Calculated properties

r2SCAN+D3(BJ) predicts that NaCaSb in F-43m has an atomic volume of 32.6 Å3/atom. r2SCAN predicts that MoRuSi in Pnma, No. 62 has a calculated energy gap of 0.00 eV.